Simulation summary

Calculations on an Ag$_{2}$Cr$_{2}$SiS$_{6}$(010) slab in C2/m (5.1-Å-thick slab) with DFT (r2SCAN) (remark: not the ground state) yield a magnetic moment of 0.5 μB/atom.
Calculations on the (010) surface of Co2P2O7 in P21/c (14.5 Å film) with MS-PBEl (remark: not the ground state) yield a magnetic moment of 0.5 μB/atom.
Calculations on Zr$_{4}$Co$_{5}$RhNi$_{6}$ in Fmmm with DFT (PBEsol) yield a magnetic moment of 0.3 μB/atom.
With hybrid DFT (HSE06), we obtain for a (001)-oriented surface of ferberite (FeWO$_{4}$) in P2/c (7.4-Å-thick slab) a magnetic moment of 0.7 μB/atom.
With DFT (PBEsol), we obtain for Ni$_{9}$AgAu$_{2}$C$_{3}$ in P-3m1 a magnetic moment of 0.1 μB/atom.
Calculations on Cs2RuF2I2Br2 in Fmmm with r2SCAN0 yield a magnetic moment of 0.2 μB/atom.
With HISS, we obtain for the (10-10) surface of PdNiCu2 in R-3m (6.7 Å film) a magnetic moment of 0.2 μB/atom.
Calculations on the (110) surface of MgMnRhPt in F-43m (4.3 Å film) with hybrid DFT (HSE06) yield a magnetic moment of 1.3 μB/atom.
With DFT (PBEsol), we obtain for a Fe$_{5}$Ga(100) slab in C2/m (13.8-Å-thick slab) a magnetic moment of 1.9 μB/atom.
With vdW-DF2, we obtain for the (11-20) surface of Ru2Rh2Co3 in R3m (6.5 Å film) a magnetic moment of 0.8 μB/atom.
With hybrid DFT (HSE06), we obtain for Fe$_{2}$Bi$_{3}$SbF$_{16}$ in Cm a magnetic moment of 0.4 μB/atom.
Calculations on Hf2CrB6 in P6/mmm with hybrid DFT (HSE06) yield a magnetic moment of 0.3 μB/atom.
With HSEsol, we obtain for Ti$_{2}$ZrMoSe$_{8}$ in C2/m a magnetic moment of 0.2 μB/atom.
With hybrid DFT (HSE06), we obtain for a MoNi$_{8}$(100) slab in I4/mmm (3.7-Å-thick slab) a magnetic moment of 0.7 μB/atom.
Calculations on a thin (100)-oriented layer of Fe$_{4}$Pt$_{2}$Pd$_{2}$Ni (slab thickness of about 11 Å, indexed in the ordered cell, Pd atoms nearest the surface replaced with Co) with hybrid DFT (HSE06) yield a magnetic moment of 1.9 μB/atom.
Calculations on a CrNiP(001) slab in Pnma (10.0-Å-thick slab) with DFT (PBEsol) (remark: not the ground state; doubtful) yield a magnetic moment of 0.4 μB/atom.
With TASK, we obtain for NdSeF in P4/nmm a magnetic moment of 1.0 μB/atom.
With DFT (PBEsol), we obtain for the (100) surface of GdVO3 in Pnma (11.2 Å film) (remark: not the ground state) a magnetic moment of 1.8 μB/atom.
Calculations on KReF6 in R-3m with DFT (PBEsol) yield a magnetic moment of 0.2 μB/atom.
Calculations on the (100) surface of CoPt3Ni2 in C2/m (6.5 Å film) with DFT (PBEsol) yield a magnetic moment of 0.8 μB/atom.
With DFT (PBEsol), we obtain for an Ag$_{3}$MnF$_{7}$(010) slab in Cm (7.1-Å-thick slab) a magnetic moment of 0.3 μB/atom.
With DFT-LDA, we obtain for ZrFe4Si2 in P42/mnm a magnetic moment of 0.5 μB/atom.
Calculations on Pt$_{2}$Ni$_{5}$ in I4/mmm with DFT (r2SCAN) yield a magnetic moment of 0.6 μB/atom.
Calculations on a RhCo$_{2}$Al$_{3}$(110) slab in P4/mmm (4.1-Å-thick slab) with hybrid DFT (HSE06) yield a magnetic moment of 0.6 μB/atom.